DFT results

At the ωB97M-V/SMD//B3LYP-D4 level, the aqueous cleavage of the Si-O bond of SiH(OH)2-OSiH3 (a cluster model of hydrogen silsesquioxane) by water (helped by H3PO4) (3 further explicit waters, etchant at 1 mol/L, associative path) (remark: this method missed its lab check) shows a Gibbs free energy of association of the separated reactants into the reactant complex at 25 °C of 11.8 kJ mol⁻¹, a free-energy difference at 25 °C (first intermediate, an adduct, minus separated reactants) of 58.7 kJ mol⁻¹, a ΔG(separated reactants → adduct Int2) at 25 °C of 83.3 kJ mol⁻¹ and a Gibbs free energy change from the separated reactants to the product complex at 25 °C of 36.1 kJ mol⁻¹.
According to ωB97M-V/SMD//B3LYP-D4, the aqueous cleavage of the In-O bond of In(OH)2(H2O)-OSi(OH)3 (a cluster model of a silicate of In) by water (3 further explicit waters, in pure water, hydrolysis) (remark: this method missed its lab check; includes the metal's uptake of water; the metal may hold too few waters; forms with a further bridge, which can be much lower, were left out) has a Gibbs free energy of association of the separated reactants into the reactant complex at 25 °C of -26.1 kJ mol⁻¹, a ΔG‡ (In–O cleavage, 25 °C, vs. separated reactants) of 2.7 kJ mol⁻¹ and a Gibbs free energy change from the separated reactants to the product complex at 25 °C of -13.4 kJ mol⁻¹.
According to LC-ωPBE-D3(BJ)/SMD//B3LYP-D4, silicon–carbon bond scission by the OH⁻ ion in water for SiC or SiCO modeled as the cluster Si(OH)₃-CH(SiH₃)₂ (3 further explicit waters, etchant at 1 mol/L, associative path) (remark: this method missed its lab check) has a Gibbs free energy of association of the separated reactants into the reactant complex at 25 °C of -6.8 kJ mol⁻¹, a Gibbs energy of activation Δ‡G for TS1 measured from the isolated reactants (formation of the Si-O bond, 25 °C) of 54.7 kJ mol⁻¹, a ΔG(INT) vs. separated reactants (adduct, 25 °C) of 26.8 kJ mol⁻¹, a relative free energy of TS2 at 25 °C (Si-C cleavage and H transfer, separated reactants taken as zero) of 80.8 kJ mol⁻¹ and a Gibbs free energy change from the separated reactants to the product complex at 25 °C of -79.9 kJ mol⁻¹.
According to r2SCAN-D4/SMD//B3LYP-D4, the aqueous cleavage of the Si-O bond of Si(CH3)3-OSi(CH3)3 by OH⁻ (3 further explicit waters, etchant at 1 mol/L, associative path) (remark: this method missed its lab check) has a Gibbs free energy of association of the separated reactants into the reactant complex at 25 °C of 29.8 kJ mol⁻¹, a Gibbs energy of activation Δ‡G for TS1 measured from the isolated reactants (formation of the Si-O bond, 25 °C) of 84.3 kJ mol⁻¹, a ΔG(INT) vs. separated reactants (adduct, 25 °C) of 81.3 kJ mol⁻¹, a Gibbs energy at 25 °C of the second transition state, where the silicon–oxygen bond breaks, referenced to infinitely separated reactants of 88.6 kJ mol⁻¹ and a Gibbs free energy change from the separated reactants to the product complex at 25 °C of 14.4 kJ mol⁻¹.
According to r2SCAN-D4/SMD//B3LYP-D4, the aqueous cleavage of the Si-N bond of Si(NH2)2F-NHSiH3 (a cluster model of silicon nitride) by water (helped by NH4⁺) (3 further explicit waters, etchant at 1 mol/L, associative path) (remark: this method missed its lab check) has a Gibbs free energy of association of the separated reactants into the reactant complex at 25 °C of 20.3 kJ mol⁻¹, a Gibbs energy of activation Δ‡G for TS1 measured from the isolated reactants (formation of the Si-O bond, 25 °C) of 39.5 kJ mol⁻¹, a free-energy difference at 25 °C (first intermediate, an adduct, minus separated reactants) of 25.4 kJ mol⁻¹, a G_rel of the 2nd TS (H transfer, 25 °C, reference: reactants at infinite separation) of 28.7 kJ mol⁻¹, a ΔG(separated reactants → adduct Int2) at 25 °C of 23.4 kJ mol⁻¹ and a relative free energy of TS3 (2 H transfers, 25 °C, isolated reactants = 0) of 19.1 kJ mol⁻¹.
At the ωB97M-V/SMD//B3LYP-D4 level, the aqueous cleavage of the Si-N bond of Si(NH2)3-NH2 (a cluster model of silicon nitride) by water (helped by acetic acid) (3 further explicit waters, etchant at 1 mol/L, associative path) (remark: this method missed its lab check) shows a Gibbs free energy of association of the separated reactants into the reactant complex at 25 °C of -0.5 kJ mol⁻¹, a Gibbs energy of activation Δ‡G for TS1 measured from the isolated reactants (formation of the Si-O bond, 25 °C) of 19.0 kJ mol⁻¹, a free-energy difference at 25 °C (first intermediate, an adduct, minus separated reactants) of -6.2 kJ mol⁻¹, a ΔG(separated reactants → adduct Int2) at 25 °C of -13.8 kJ mol⁻¹, a Gibbs energy ΔG at 25 °C of the third intermediate (an adduct) referenced to infinitely separated reactants of -17.5 kJ mol⁻¹ and a G_rel of the 3rd TS (H transfer, T = 25 °C, zero at separated reactants) of -5.4 kJ mol⁻¹.
According to ωB97M-V/C-PCM//B3LYP-D4, the aqueous cleavage of the Si-O bond of Si(OH)3-OSn(OH)3 (a cluster model of a silicate of Sn) by HF (3 further explicit waters, etchant at 1 mol/L, associative path) (remark: this method missed its lab check; includes the metal's uptake of water; the metal may hold too few waters; forms with a further bridge, which can be much lower, were left out) has a Gibbs free energy of association of the separated reactants into the reactant complex at 25 °C of -40.0 kJ mol⁻¹, a Gibbs energy of activation Δ‡G for TS1 measured from the isolated reactants (formation of the Si-F bond, 25 °C) of 14.9 kJ mol⁻¹, a ΔG(INT) vs. separated reactants (adduct, 25 °C) of -45.3 kJ mol⁻¹, a Gibbs energy at 25 °C of the second transition state, where the silicon–oxygen bond breaks, referenced to infinitely separated reactants of -25.9 kJ mol⁻¹ and a Gibbs free energy change from the separated reactants to the product complex at 25 °C of -42.1 kJ mol⁻¹.
At the ωB97M-V/SMD//B3LYP-D4 level, aqueous Si–N bond cleavage in SiF₃-NHSiH₃ (Si3N4 cluster model) by H2O with the assistance of H₂SO₄ (3 further explicit waters, etchant at 1 mol/L, its parts already together, associative path) (remark: this method missed its lab check) shows a Gibbs free energy of association of the separated reactants into the reactant complex at 25 °C of 26.7 kJ mol⁻¹, a Gibbs energy of activation Δ‡G for TS1 measured from the isolated reactants (formation of the Si-O bond, 25 °C) of 42.5 kJ mol⁻¹, a free-energy difference at 25 °C (first intermediate, an adduct, minus separated reactants) of 23.7 kJ mol⁻¹, a G_rel of the 2nd TS (H transfer, 25 °C, reference: reactants at infinite separation) of 27.7 kJ mol⁻¹, a ΔG(separated reactants → adduct Int2) at 25 °C of 18.0 kJ mol⁻¹ and a Gibbs energy ΔG of transition state 3 (silicon–oxygen bond formation) at 25 °C with respect to the reactants at infinite separation of 21.4 kJ mol⁻¹.
According to PBE0-D3(BJ)/SMD//B3LYP-D4, the aqueous oxidation of the Si-H bond of SiH(SiH3)2-H (a cluster model of silicon) by H2O2 with HCl (3 further explicit waters, etchant at 1 mol/L, its parts already together, one-step oxidation) (remark: this method missed its lab check) has a Gibbs free energy of association of the separated reactants into the reactant complex at 25 °C of 30.8 kJ mol⁻¹, a Gibbs energy of the transition state relative to the separated reactants (Si-O forms, H-O forms, Si-H breaks, O-O breaks and H transfer, 25 °C) of 118.5 kJ/mol and a Gibbs free energy change from the separated reactants to the product complex at 25 °C of -396.1 kJ mol⁻¹.
According to r2SCAN-D4/SMD//B3LYP-D4, the aqueous cleavage of the Si-H bond of Si(SiH3)(NH2)(OH)-H (a cluster model of silicon with nitrogen) by water (3 further explicit waters, in pure water, associative path) (remark: this method missed its lab check) has a Gibbs free energy of association of the separated reactants into the reactant complex at 25 °C of 10.9 kJ mol⁻¹, a G_rel of the 1st TS (Si–O formation with 2-fold H transfer, 25 °C, separated reactants as reference) of 44.1 kJ mol⁻¹, a ΔG(INT) vs. separated reactants (adduct, 25 °C) of -11.0 kJ mol⁻¹, a ΔG(TS2) vs. separated reactants (Si-H breaks, 2 H transfers, 25 °C) of 53.0 kJ mol⁻¹ and a Gibbs free energy change from the separated reactants to the product complex at 25 °C of -98.5 kJ mol⁻¹.
At the r2SCAN-D4/SMD//B3LYP-D4 level, the etch reaction of Ge(GeH₃)(OH)₂-GeH₃ with NH₄⁺/HF₂⁻ (germanium cluster model, Ge-Ge bond breaking, aqueous) (3 further explicit waters, etchant at 1 mol/L, its parts already together, direct path with no adduct) (remark: this method missed its lab check) shows a Gibbs free energy of association of the separated reactants into the reactant complex at 25 °C of 9.3 kJ mol⁻¹, a Gibbs energy at 25 °C of transition state 1 (Ge–F formation with Ge–Ge scission) with respect to the infinitely separated reactants of 115.5 kJ mol⁻¹, a ΔG(INT) relative to isolated reactants (bond cleaved, new group on central atom, T = 25 °C) of 105.0 kJ mol⁻¹, a G_rel of the 2nd TS (H transfer, 25 °C, reference: reactants at infinite separation) of 101.3 kJ mol⁻¹ and a Gibbs free energy change from the separated reactants to the product complex at 25 °C of 11.1 kJ mol⁻¹.
According to PBE0-D3(BJ)/SMD//B3LYP-D4, aqueous-phase oxidation by peroxyacetic acid of the Si-Si bond in silicon modeled as a SiH₂F-SiH₃ cluster (3 further explicit waters, etchant at 1 mol/L, multistep oxidation) (remark: this method missed its lab check) has a Gibbs free energy of association of the separated reactants into the reactant complex at 25 °C of 24.5 kJ mol⁻¹, a G_rel of the 1st TS (Si–O formation with 2-fold H transfer, 25 °C, separated reactants as reference) of 33.4 kJ mol⁻¹, a ΔG(INT) vs. separated reactants (adduct, 25 °C) of 32.7 kJ mol⁻¹, a Gibbs free energy of TS2 (Si–O bond formation, Si–Si and O–O bond cleavage, 2 H transfers) relative to the separated reactants at 25 °C of 61.5 kJ mol⁻¹ and a Gibbs free energy change from the separated reactants to the product complex at 25 °C of -491.4 kJ mol⁻¹.